Task: estimate the r2SCAN meta-GGA result for Ti$_3$CoN (Cmcm).
Answer: mass density 5.71 g cm⁻³, decomposition energy ΔE$_d$ (compound minus competing phases) 36 meV/atom, E$_{coh}$ 5.70 eV per atom and electronic density of states at the Fermi level N(E$_F$) 0.43 per eV per atom

Q: What does r2SCAN meta-GGA give for NaGaP (C2/m)?
A: The bulk modulus B is 43 GPa.

Q: What does the study of doping limits (r2SCAN, against HSE06's band edges) give for Ge$_3$P$_4$ (P$\bar{4}$3m)?
A: The n-type doping limit below the conduction band minimum is -0.88 eV and the p-type doping limit relative to the valence band maximum is 0.09 eV.

Q: What does r2SCAN+rVV10 give for Hg2TeS (Pna21)?
A: The mass density is 7.80 g cm⁻³, the decomposition energy ΔE$_d$ (compound minus competing phases) is 36 meV/atom and the E$_{coh}$ is 1.93 eV per atom.

Q: What does r2SCAN meta-GGA give for Hg$_3$TeSe$_2$ (Cc)?
A: The ΔE$_f$ is -0.23 eV per atom.

Task: estimate the the study of a defect in HSE06 (with r2SCAN+rVV10's lattice and size correction) result for the Ge$_{\mathrm{Cd}}$ defect in ordered Mg$_{0.125}$Cd$_{0.875}$Te (F$\bar{4}$3m).
Answer: depth of the defect donor level from the conduction band edge (HSE06 hybrid functional) 0.92 eV and distance of the deepest charge transition level from the closer band edge, calculated with HSE06 0.84 eV

Task: estimate the r2SCAN, from the Fermi surface result for Hf$_2$Co$_2$Ga (Immm).
Answer: ⟨ω$_p$⟩ 3.87 eV

Q: What does r2SCAN meta-GGA give for MnRuAs$_2$ (Pmn2$_1$)?
A: The elastic shear modulus is 62 GPa and the Young's modulus E is 159 GPa.

Task: estimate the DD-r2SCANH with spin-orbit coupling result for skutterudite cobalt triarsenide.
Answer: bandgap difference (lowest direct − fundamental, DD-r2SCANH) 0.00 eV

Q: What does r2SCAN meta-GGA give for a (001) slab of KAu$_4$Sn$_2$ (I$\bar{4}$c2)?
A: The workfunction is 2.87 eV.

Q: What does r2SCAN meta-GGA give for Ta$_2$NbPt$_3$ (Pmma)?
A: The elastic shear modulus is 125 GPa and the Young's modulus E is 323 GPa.

Q: What does r2SCAN meta-GGA give for BaGd$_2$NiO$_5$ (Immm)?
A: The largest atomic magnetic moment is 6.86 μ_B, the spontaneous magnetization is 0.00 T and the min(E$_{non}$-FM) − E$_{FM}$ is -32 meV per magnetic atom.